Computed values

r²SCAN predicts that FePt6Cu5 (space group Immm) has an average net Bader charge per Fe atom of 0.99 e, an average net Bader charge per Pt atom of -0.48 e and an average net Bader charge per Cu atom of 0.38 e. r²SCAN predicts that LaPtAlGe (space group Cmcm) has a distance between the nearest platinum and germanium atoms of 2.47 Å, a distance between the nearest platinum and aluminum atoms of 2.53 Å and a distance between the nearest lanthanum and germanium atoms of 3.27 Å. r2SCAN+rVV10 gives KTlZn2Cl8 (space group C2/m) a CBM effective mass of 1.30 m₀. r2SCAN+U predicts that RaY2Mn2O7 (space group I4/mmm) has a Mn atomic magnetic moment μ(Mn) of 3.48 μB. r2SCAN+rVV10 predicts that Y8PtTe4Se3 (space group R-3m) has a 4d-projected local density of states at the Fermi level per eV per yttrium atom of 0.58, a 5d-projected local density of states at the Fermi level per eV per platinum atom of 0.050, a 5s-projected local density of states at the Fermi level per eV per tellurium atom of 0.004, a 5p-projected local density of states at the Fermi level per eV per tellurium atom of 0.080 and a 4p-projected local density of states at the Fermi level per eV per selenium atom of 0.039. r²SCAN predicts that Sc6MgAl2 (space group P4_2/mnm) has an Al NQCC (absolute value) of 0.751 MHz and an Al NQR frequency ν_NQR (highest line) of 0.219 MHz. r²SCAN predicts that CaRhAl (space group Pbcm) has an avg. Bader vol. (Ca) of 14.8 Å³, an avg. Bader vol. (Rh) of 33.6 Å³ and an avg. Bader vol. (Al) of 12.2 Å³. r²SCAN predicts that CoRh6Pt2 (space group C2/m) has a calculated Eg^SOC of 0.00 eV. r²SCAN predicts that Pd3Pt3In2 (space group Pmmm) has an optical reflectivity R at 450 nm of 61 %, an optical reflectivity R at 550 nm of 64 %, an optical reflectivity R at 633 nm of 65 % and an optical reflectivity R at 650 nm of 65 %. r²SCAN gives L10 PdPt an avg. Bader vol. (Pd) of 13.9 Å³ and an avg. Bader vol. (Pt) of 16.3 Å³. r²SCAN predicts that SrCu4BiP2 (space group P4/mmm) has an average net Bader charge per Sr atom of 1.45 e, an average net Bader charge per Cu atom of 0.12 e, an average net Bader charge per Bi atom of -0.03 e and an average net Bader charge per P atom of -0.95 e. r2SCAN+U predicts that Bi2FeAlO6 (space group R3) has a mn* parallel to the (001) plane of 8.2 m₀ and an electron effective mass along [001] of 9.7 m₀.